First-principles data

When a Mg-for-Pd substitution in FeSi-type AlPd (doped with 12.5% magnesium) is calculated with DFT-PBEsol, the density of states within about 0.4 eV of the Fermi level is 0.210 states/eV per atom.

We ran r2SCAN+D3(BJ) on Cd substituting for Au in purple plague (AuAl2) (space group Fm-3m) (1 in 8) and found that its density of states within about 0.4 eV of the Fermi level is 0.268 states/eV per atom.

We ran MS-PBEl on Rh substituting for W in D019 WIr3 (space group P63/mmc) (1 in 6) and found that its density of states within about 0.4 eV of the Fermi level is 0.699 states/eV per atom.

We ran optB88-vdW on the neutral Sc vacancy (12-fold site) in hexagonal Bi2RuSc6 (space group P-62m) (periodic cell with 27 atoms) and found that its density of states within about 0.4 eV of the Fermi level is 1.010 states/eV per atom.

We ran vdW-DF2 on a Cu-for-Ag substitution in rhombohedral AgF6Rh (space group R-3) (sublattice concentration 1/4) and found that its density of states within about 0.4 eV of the Fermi level is 0.726 states/eV per atom, its spin polarisation near the Fermi level is -29.17 %, its net spin moment of the cell is 5.358 μB and its largest spin moment on one atom is 0.765 μB.

When the neutral Rh vacancy in tetragonal Rh2Ru (space group I4/mmm) (periodic cell with 27 atoms) is calculated with DFT-HSE06, the density of states within about 0.4 eV of the Fermi level is 0.801 states/eV per atom.

We ran DFT-PBEsol on orthorhombic NbSn5 (space group Pmma) and found that its density of states within about 0.4 eV of the Fermi level is 0.479 states/eV per atom.

We ran DFT-r2SCAN on a Ni-for-Pd substitution in tetragonal AgPd2Sc2 (space group P4/mbm) (sublattice concentration 1/12) and found that its density of states within about 0.4 eV of the Fermi level is 0.649 states/eV per atom.

We ran MS-PBEl on Si substituting for Ga (9-fold site) in LaPt6Ga4 (space group P-6m2) (1 in 12) and found that its density of states within about 0.4 eV of the Fermi level is 0.410 states/eV per atom.

We ran v2-sregTM on a neutral Sb-on-Ti antisite in Zr3TiSb2As2 (space group P3m1) (32-atom cell) and found that its density of states within about 0.4 eV of the Fermi level is 0.407 states/eV per atom.

When an Au-for-Pt substitution (site 1 of 4) in tetragonal Ca2P3Pt7Zn (space group I-4m2) (sublattice concentration 1/14) is calculated with r2SCAN+SOC, the density of states within about 0.4 eV of the Fermi level is 0.303 states/eV per atom.

When a Re-for-Sb substitution in permingeatite (Cu3SbSe4) (sublattice concentration 1/4) is calculated with r2SCAN+D3(BJ)-ATM, the density of states within about 0.4 eV of the Fermi level is 0.333 states/eV per atom.

When a Mo-for-Ru substitution in tetragonal Al2CuIrRu2 (space group P4/mmm) (sublattice concentration 1/8) is calculated with DFT-r2SCAN, the density of states within about 0.4 eV of the Fermi level is 0.748 states/eV per atom.

We ran BEEF-vdW on cubic TaTiW2 (space group F-43m) and found that its density of states within about 0.4 eV of the Fermi level is 1.117 states/eV per atom.

We ran DFT-r2SCAN on the neutral Sn vacancy in trigonal LuPdSn (space group P31m) (periodic cell with 27 atoms) and found that its density of states within about 0.4 eV of the Fermi level is 0.403 states/eV per atom.

When the neutral Cu vacancy (next to 11 Cu and 1 Pt) in tetragonal Cu8Pt (space group I4/mmm) (periodic cell with 27 atoms) is calculated with DFT-r2SCAN, the density of states within about 0.4 eV of the Fermi level is 0.310 states/eV per atom.